First-principles data

Task: estimate the HSE06 hybrid DFT result for spinel CdGa2O4 [Fd-3m] (at 4 GPa).
Answer: lattice constant a 8.573 angstrom, crystallographic density Dx 6.660 g/cm³, nearest-neighbor distance averaged over all atoms 2.018 angstrom and ⟨d⟩ from the Ga site to its 6 NNs 2.001 angstrom
When CdGa2O4 (spinel, Fd-3m) at ambient pressure is measured, a = 8.59 Å and the density is 6.62 g/cm³ (X-ray density).

Q: What does HSE06 hybrid DFT give for Sr4AuZn3 [Pmm2]?
A: The theoretical E_gap is 0.00 eV.

Task: estimate the r2SCAN meta-GGA result for trigonal Ba₃SrRh₂O₉ (barium strontium rhodium oxide) [#164] (remark: doubtful).
Answer: E_f -2.05 eV atom⁻¹

Q: What does rVV10 give for trigonal HfTaSTe₃ [#156]?
A: The mean atomic volume is 27.4 Å3/atom.

Task: estimate the HSE06 hybrid DFT result for tetragonal ZrGe₂ (zirconium germanide) [#139] (remark: doubtful: it includes the strain energy of another functional's geometry).
Answer: E_f -0.34 eV atom⁻¹

Q: What does r2SCAN meta-GGA give for monoclinic Cd₂Al₃GaTe₈ (cadmium aluminum gallium telluride) [#5]?
A: The ⟨d⟩ from the Cd site to its 4 NNs is 2.844 angstrom.

Q: What does DFT (PBEsol) give for tetragonal FeNi₆Cu intermetallic [#123]?
A: The E_f is -0.03 eV atom⁻¹.

Task: estimate the AM05 result for orthorhombic Sn₂GeC₅ [#44].
Answer: theoretical E_gap 0.00 eV